Calculated properties

With CCSD(T)//ωB97X-D3(BJ), we obtain for the gas-phase dissociation Fe(allyl)2 → Fe(allyl) + allyl (remark: not checked against measurements; a large triples correction; a ground state's spin is unsure) a bond dissociation energy at 0 K of 3.46 eV.
With B2GP-PLYP-D3(BJ)//ωB97X-D3(BJ), we obtain for the gas-phase dissociation V(NtBu)F3 → V(NtBu)F2 + F (remark: not checked against measurements; the double hybrid and the other functionals disagree; spin-contaminated) a bond dissociation energy at 0 K of 6.20 eV.
Calculations on the gas-phase dissociation TaCl3(OMe) → TaCl2(OMe) + Cl with CCSD(T)//ωB97X-D3(BJ) (remark: not checked against measurements) yield a bond dissociation energy at 0 K of 4.18 eV.
Calculations on gas-phase TiCl₃(hfac) → TiCl₃ + hfac (hfac: hexafluoroacetylacetonato) with ωB97M-V//ωB97X-D3(BJ) (remark: not checked against measurements) yield a bond dissociation energy at 0 K of 3.52 eV.
With ωB97M-V//ωB97X-D3(BJ), we obtain for the gas-phase dissociation P(OH)(OiPr)2 → P(OH)(OiPr) + OiPr (remark: not checked against measurements) a bond dissociation energy at 0 K of 4.08 eV.
With PBE0-D3(BJ)//ωB97X-D3(BJ), we obtain for the unimolecular gas-phase decomposition of BCl₂(NiPr₂) to BCl₂ + NiPr₂ (remark: not checked against measurements) a bond dissociation energy at 0 K of 5.04 eV.
With B2GP-PLYP-D3(BJ)//ωB97X-D3(BJ), we obtain for the gas-phase dissociation Te(NEt2)(OH) → Te(NEt2) + OH (remark: not checked against measurements) a bond dissociation energy at 0 K of 2.66 eV.
With PBE0-D3(BJ)//ωB97X-D3(BJ), we obtain for the gas-phase dissociation W(CO)5(SMe2) → W(CO)4(SMe2) + CO (remark: not checked against measurements) a bond dissociation energy at 0 K of 1.91 eV.
With r2SCAN-D4//ωB97X-D3(BJ), we obtain for the gas-phase dissociation NbCl5(NMe3) → NbCl5 + NMe3 (remark: not checked against measurements) a bond dissociation energy at 0 K of 0.86 eV.
With ωB97M-V//ωB97X-D3(BJ), we obtain for gas-phase decomplexation of pyridine from NbF₅(py) (py: pyridine) (remark: not checked against measurements) a bond dissociation energy at 0 K of 1.32 eV.
With ωB97M-V//ωB97X-D3(BJ), we obtain for the gas-phase dissociation SbCl3(thf) → SbCl3 + THF (thf: tetrahydrofuran) (remark: not checked against measurements) a bond dissociation energy at 0 K of 0.48 eV.
Calculations on the gas-phase dissociation Te(OiPr)2 → Te(OiPr) + OiPr with r2SCAN-D4//ωB97X-D3(BJ) (remark: not checked against measurements) yield a bond dissociation energy at 0 K of 2.28 eV.